According to r2SCAN, rhombohedral Y6ScInN8 (space group R-3m) has an energy of formation of -1.8 eV/atom. At the LDA level, monoclinic Ti2MoGeSi5 (space group Cm) (remark: doubtful: it includes the strain energy of another functional's geometry) shows an energy of formation of -0.5 eV/atom. At the PBE level, orthorhombic NbSnS4 (space group Cmmm) (remark: doubtful: it includes the strain energy of another functional's geometry) shows an energy of formation of -0.5 eV/atom. According to WC, hexagonal Pb2Zr2P3Cl3 (space group P-6m2) (remark: doubtful: it includes the strain energy of another functional's geometry) has an energy of formation of -0.7 eV/atom.